Simulation summary

Ba2Au2Zn (#12), under biaxial strain of +1.6% in the (001) plane, other dimensions fixed by r²SCAN (remark: doubtful) -> energy relative to the unstrained structure 3.688 meV per atom
Pb7SnSe8 (#225), +1% biaxial strain parallel to (001) by r2SCAN-L -> energy relative to the unstrained structure 2.286 meV per atom, mean biaxial stress (tension positive) 1.256 GPa
In5Br4I (C2/m), +3.6% shear strain between [001] and [010] by WC -> energy relative to the unstrained structure 2.175 meV per atom, shear stress σs 0.550 GPa
SnGeSe2 (C2/m), -2% uniaxial strain along [0001] by r²SCAN -> energy relative to the unstrained structure 2.111 meV per atom, uniaxial stress σ (positive in tension) -1.306 GPa
w-InN, +0.75% biaxial strain parallel to (0001) by LDA -> energy relative to the unstrained structure 1.461 meV per atom, mean biaxial stress (tension positive) 1.935 GPa
CsICl6 (#148), -4.5% biaxial strain parallel to (0001) by HSE06 (remark: doubtful: two programs disagree under PBEsol) -> energy relative to the unstrained structure 6.378 meV per atom
CdAl2O4 (#74), +1.5% biaxial strain parallel to (001) by MACE-MPA-0 (machine-learned potential) -> energy relative to the unstrained structure 3.581 meV per atom, mean biaxial stress (tension positive) 3.429 GPa
FeIn2S4 (#82), under biaxial strain of -1.5% in the (110) plane, other dimensions fixed by PET-OMat-S (machine-learned potential) -> energy relative to the unstrained structure 2.835 meV per atom, mean biaxial stress (tension positive) -1.291 GPa
CuGaTi2O6 (#146), under biaxial strain of -3.6% in the (10-10) plane, other dimensions fixed by PBEsol -> energy relative to the unstrained structure 39.63 meV per atom, mean biaxial stress (tension positive) -18.48 GPa
Hf2NbMo3 (#166), -1% biaxial strain parallel to (0001) by PET-MAD-S 1.6 (machine-learned potential) -> energy relative to the unstrained structure 3.750 meV per atom, mean biaxial stress (tension positive) -3.264 GPa
Ni5Al6 (#71), +2% biaxial strain parallel to (001) by EAM (force field) -> energy relative to the unstrained structure 7.806 meV per atom, mean biaxial stress (tension positive) 4.837 GPa
MnCo7 (#225), -1% biaxial strain parallel to (110) by MEAM (force field) -> energy relative to the unstrained structure 2.322 meV per atom, mean biaxial stress (tension positive) -3.370 GPa
Ag4Cd2SiGeS8 (#6), -1% biaxial strain parallel to (001) by SevenNet-0 (machine-learned potential) -> energy relative to the unstrained structure 0.771 meV per atom, mean biaxial stress (tension positive) -0.518 GPa
Au3Cu (#59), +1.6% biaxial strain parallel to (001) by SevenNet-l3i5 (machine-learned potential) -> energy relative to the unstrained structure 2.967 meV per atom, mean biaxial stress (tension positive) 1.751 GPa
In2Al2Ga2Te5Se (Cm), +3% uniaxial strain along [010] by rev-vdW-DF2 -> energy relative to the unstrained structure 4.321 meV per atom, uniaxial stress σ (positive in tension) 1.459 GPa
Mg4SSe3 (#38), +2.4% biaxial strain parallel to (001) by PET-OMAD-S (machine-learned potential) -> energy relative to the unstrained structure 3.037 meV per atom, mean biaxial stress (tension positive) 0.819 GPa
CaFe2Si2 (I4/mmm), -1% uniaxial strain along [001] by LDA (remark: doubtful) -> energy relative to the unstrained structure 0.375 meV per atom, uniaxial stress σ (positive in tension) -1.145 GPa
Pd3Co (#194), -0.75% biaxial strain parallel to (0001) by MEAM (force field) -> energy relative to the unstrained structure 2.340 meV per atom, mean biaxial stress (tension positive) -3.766 GPa
TiPt2Al5 (#139), -1.2% uniaxial strain parallel to [100] by PET-OMAD-S (machine-learned potential) -> energy relative to the unstrained structure 1.203 meV per atom, uniaxial stress σ (positive in tension) -1.860 GPa
2H-WTe2, -1.5% uniaxial strain parallel to [11-20] by vdW-DF-C09 -> energy relative to the unstrained structure 2.422 meV per atom, uniaxial stress σ (positive in tension) -2.176 GPa
In5Ga3P4As4 (#8), +0.5% biaxial strain parallel to (010) by PBEsol -> energy relative to the unstrained structure 0.472 meV per atom, mean biaxial stress (tension positive) 0.662 GPa
Ta2W3 (#166), uniaxial strain ∥ [0001]: -4.5%, transverse dimensions constant by MACE-MPA-0 (machine-learned potential) -> energy relative to the unstrained structure 54.76 meV per atom, uniaxial stress σ (positive in tension) -24.90 GPa
BeHg3S4 (#215), +1.2% biaxial strain parallel to (001) by PET-OMat-S (machine-learned potential) -> energy relative to the unstrained structure 1.277 meV per atom, mean biaxial stress (tension positive) 0.720 GPa
In4Ga2AlAs7 (#5), -0.8% biaxial strain parallel to (001) by PBEsol -> energy relative to the unstrained structure 1.247 meV per atom, mean biaxial stress (tension positive) -0.876 GPa